Task: estimate the DFT-HSE06 result for vanadium at the In position in Bi1 In1 S3 (Pnma, orthorhombic).
Answer: (+1/+2) thermodynamic transition level above the valence band edge 0.28 eV, (+1/+2) thermodynamic transition level below the conduction band edge 1.90 eV, (0/+1) thermodynamic transition level above the valence band edge 0.47 eV, (0/+1) thermodynamic transition level below the conduction band edge 1.70 eV, (−1/0) thermodynamic transition level above the valence band edge 1.66 eV and (−1/0) thermodynamic transition level below the conduction band edge 0.52 eV

Q: What does r2SCAN+rVV10 with HSE06 band edges give for N at the S position (N(S)) in Ag1 La1 S1 Se2 Sr1 (Cmcm, orthorhombic) (remark: further charges may be stable)?
A: The (−1/0) thermodynamic transition level above the valence band edge is 0.36 eV and the (−1/0) thermodynamic transition level below the conduction band edge is 1.95 eV.

Q: What does DFT-r2SCAN give for Au on Si's site next to Ga on Si's site in diamond cubic Si (Fd-3m)?
A: The (0/+1) thermodynamic transition level above the valence band edge is 0.10 eV, the (−1/0) thermodynamic transition level above the valence band edge is 0.50 eV and the (−2/−1) thermodynamic transition level above the valence band edge is 0.90 eV.

Q: What does DD-RSH-CAM give for a Dy interstitial (Dyᵢ) in rhombohedral DyOF (remark: 4f levels left out)?
A: The (+2/+3) thermodynamic transition level above the valence band edge is 5.39 eV, the (+2/+3) thermodynamic transition level below the conduction band edge is 3.10 eV, the (+1/+2) thermodynamic transition level above the valence band edge is 5.85 eV, the (+1/+2) thermodynamic transition level below the conduction band edge is 2.65 eV, the (0/+1) thermodynamic transition level above the valence band edge is 6.87 eV and the (0/+1) thermodynamic transition level below the conduction band edge is 1.63 eV.

Q: What does DFT-HSE06 give for Pd-site Er in orthorhombic tantalum palladium selenide Ta2Pd3Se8 (#55) (at (x, y, z) = (0.14, 0.28, 0), Wyckoff 4g) (remark: 4f levels left out)?
A: The (0/+1) thermodynamic transition level above the valence band edge is 0.82 eV and the (0/+1) thermodynamic transition level below the conduction band edge is 0.42 eV.

Q: What does r2SCAN with HSE06 band edges give for a Cu monovacancy (V(Cu)) in Ba2 Cd2 Cu2 S5 (C2/m, monoclinic) (remark: further charges may be stable)?
A: The (−1/0) thermodynamic transition level above the valence band edge is 0.21 eV and the (−1/0) thermodynamic transition level below the conduction band edge is 1.98 eV.

Task: estimate the DFT-HSE06 result for F at the O position (F(O)) in β-Mg₂V₂O₇ (site 2i at 0.13 0.46 0.79).
Answer: (0/+1) thermodynamic transition level above the valence band edge 2.47 eV and (0/+1) thermodynamic transition level below the conduction band edge 2.00 eV

Task: estimate the DD-RSH-CAM result for interstitial Bi in Sr2Bi2O7 (Imma).
Answer: (+2/+5) thermodynamic transition level above the valence band edge 1.69 eV and (+2/+5) thermodynamic transition level below the conduction band edge 0.96 eV